DFT results

PW91 gives the (010) ordered Sn0.5Ge0.5O2 surface in Cmmm (13.1 Å slab) an ionization energy of 7.37 eV.
rSCAN gives a sheet of SiS2 (silicon(IV) sulfide) in P4_2/nmc (1 monolayer) an ionization energy of 5.91 eV.